r²SCAN+rVV10//rev-vdW-DF2 predicts that the fragmentation of adsorbed Al(C$_{2}$H$_{5}$)I$_{2}$ into AlI$_{2}$ and C$_{2}$H$_{5}$ adspecies on Al-terminated Al$_{3}$Ta(110) (remark: this method puts whole depositions too far uphill) has a surface reaction energy ΔE, each adsorbate in its own cell of 0.51 eV.

ωB97M-V/SMD//B3LYP-D4 with 12 explicit outer waters and a learned potential's vibrations gives the aqueous conversion of [Pb(CH2N5)(H2O)4]⁺ (square pyramidal, singlet, ligand bound by 1 ring N) to [Pb(CH2N5)(H2O)5]⁺ (pentagonal pyramidal, singlet, ligand bound by 1 ring N) (balanced by liquid water; ligand, in any protonation state: 5-aminotetrazolate) (remark: not checked against measurements; unsure by about 10 kJ/mol) a ΔG⦵ at 25 °C of 8.0 kJ mol⁻¹.

CCSD(T)//ωB97X-D3(BJ) gives the process e⁻ + Ga(NH$_{2}$)$_{2}$ → Ga(NH$_{2}$) + NH$_{2}$⁻ (dissociative attachment, gas phase) (remark: not checked against measurements) a thermodynamic energy threshold E$_{thr}$ at 0 K of 0.90 eV.

r²SCAN+rVV10 predicts that a surface O atom (bonded to Si, and to Hf of the adsorbate; 0.5 Å below the adsorbate-free surface's top heavy atom) beside the adsorbed product of the step (O)2HfCl2* + H2O → (O)2HfCl(OH)* + HCl (earlier: HfCl4 binds at O-H and loses Cl as HCl, then the grafted group loses Cl as HCl to another O-H) on a-SiO$_{2}$ with OH coverage of 4.1 nm⁻² (areal coverage of 0.69 per square nanometer) (remark: one small patch, and a learned potential made the glass; the surface is metastable, as it has a lower form; the product may have lower forms) has an O-Si bond distance of 1.59 Å and a r(O_surf–Hf_ads) of 1.92 Å.

r²SCAN predicts that the Σ65 (810)[001] symmetric tilt grain boundary in fcc Ir (remark: this method missed its lab check) has a grain boundary energy of 1.885 J/m^2 and an interfacial excess volume per unit area of 0.35 Å.

ωB97M-V//r²SCAN+rVV10 predicts that the reaction O-H* + RuCpEt(CO)2 → O-RuEt(CO)2* + CpH (RuCpEt(CO)2 = dicarbonyl(cyclopentadienyl)(ethyl)ruthenium) on β-Si$_{3}$N$_{4}$(0001) surface with OH and NH densities of 6.0 and 6.0 nm⁻², respectively (1.50 nm² of surface per supercell) (remark: not checked against measurements; the slab has a lower form) has a reaction energy before product desorption, relative to the separated reactants of 0.41 eV, a reaction energy to the fully separated products, referenced to the separated reactants of 1.49 eV and a by-product desorption energy of 1.08 eV.

LAK on r²SCAN geometries gives an O atom (bonded to 4 In at 2.03 to 2.37 Å) in amorphous In-Ga oxide (In:Ga = 2:1) (defect-free, quenched sample 2) (remark: such values missed their lab check; a learned potential made the glass) a nuclear quadrupole coupling constant C_Q of ¹⁷O of 2.67 MHz.

HSE06-D3(BJ)//r²SCAN+rVV10 gives the reaction Ru(dmbd)(CO)2* + H2 → Ru(dmbd)(CO)(H2)* + CO (with the co-reactant's H-H bond parted) on amorphous Al$_{2}$O$_{3}$ surface with OH groups at a density of 7.2 nm⁻², following the adsorption step Ru(DMBD)(CO)$_{3}$ → Ru(DMBD)(CO)$_{2}$* + CO (1.11 nm² of surface per supercell) (remark: not checked against measurements; one patch of a glass that a learned potential made; the slab has a lower form) an E$_{TS}$ − E$_{IS}$, with the adsorbed state as initial state (IS) of 1.64 eV, a transition-state energy referenced to the reactants at infinite separation of 1.52 eV, a reaction energy before product desorption, relative to the separated reactants of 0.97 eV, a reaction energy to the fully separated products, referenced to the separated reactants of 1.34 eV and a by-product desorption energy of 0.37 eV.